Calculated properties

Crystal; Space group; System; Method; Remark; Formation energy [eV]
In1 Pt4 Sc3; No. 166; Va_In[0] defect, pure-element reservoirs, 32-atom supercell; r²SCAN; doubtful; 1.98